DFT results

compound	symmetry	case	method	remark	result
magnesium cadmium selenide MgCdSe<sub>2</sub>	R3m, No. 160	electrons in the conduction band	HSE06+SOC	-	thermopower at 600 K for a doping level of 1e+18 cm⁻³ -351 uV/K; thermopower at 600 K for a doping level of 1e+19 cm⁻³ -167 uV/K; thermopower at 600 K for a doping level of 1e+20 cm⁻³ -51 uV/K
AgF<sub>4</sub>OV	P2<sub>1</sub>/c, No. 14	p-type carriers	HSE06+SOC	The holes are so heavy that they may hop rather than move in bands, which the calculation assumes	thermopower at 600 K for a doping level of 1e+18 cm⁻³ 785 uV/K; thermopower at 600 K for a doping level of 1e+19 cm⁻³ 587 uV/K; thermopower at 600 K for a doping level of 1e+20 cm⁻³ 388 uV/K; thermopower at 600 K for a doping level of 1e+21 cm⁻³ 187 uV/K